DFT results

Task: estimate the r²SCAN result for Sc4Mg3Cu in P4/mmm.
Answer: energy of the cheapest swap of two unlike atoms 0.42 eV

Task: estimate the r²SCAN+rVV10 result for Nd2BaS4 in I-42d, tetragonal.
Answer: density 5.38 g/cm³ and energy above competing phases 33 meV/atom
In experiments on Nd2BaS4 (CaFe2O4 type, Pnma), the density is 4.83 g/cm³ (X-ray density).

Q: What does HSE06 give for In3AsO7 in C2221, orthorhombic?
A: The calculated band gap is 2.5 eV.

Q: What does r²SCAN give for Cu4LaCa in Imm2, orthorhombic?
A: The shear modulus is 21 GPa and the Young's modulus is 58 GPa.

Q: What does r²SCAN+rVV10 give for CuSc2Se in Cmcm, orthorhombic?
A: The shear modulus is 48 GPa and the Young's modulus is 122 GPa.

Task: estimate the the study of adsorption in HSE06 (starting from r²SCAN's structures) result for the (10-1) surface of Zr5TaC6 in C2/m.
Answer: adsorption energy of CO by HSE06 -1.45 eV

Task: estimate the r²SCAN result for SrPd4Bi2 in P42/mnm.
Answer: shear modulus 26 GPa and Young's modulus 71 GPa

Q: What does r²SCAN give for the V_O^0 defect in ZrBaO3 in R-3, rhombohedral (O-rich regime)?
A: The defect formation energy is 6.6 eV.

Q: What does the study of a defect (r²SCAN+rVV10, against HSE06's band edges) give for the H_i defect in NaCs2AsBr6 in Fm-3m, cubic?
A: The defect's formation energy in mid-gap, under the growth that favours it is 1.62 eV.

Q: What does HSE06 give for Be2CdSe3 in Fdd2, orthorhombic?
A: The calculated least direct gap is 3.34 eV.

Q: What does r²SCAN give for AgErBaS3 in C2/m, monoclinic?
A: The bulk modulus is 63 GPa.

Q: What does r²SCAN give for CoCrAs in P-62m, hexagonal?
A: The volume is 13 Å³ per atom.

Task: estimate the HSE06+D3 result for TaKOCl4 in C2, monoclinic.
Answer: calculated band gap 4.3 eV

Q: What does r²SCAN+rVV10 give for a (20-21)-oriented surface of Ta2N in P-31m, trigonal?
A: The work function is 3.8 eV.

Task: estimate the r²SCAN result for a (001)-oriented surface of melilite-type ZnCa2Ge2O7.
Answer: surface energy 1.0 J/m²

Q: What does r²SCAN give for Cu3Mg in P63/mmc, hexagonal?
A: The bulk modulus is 111 GPa.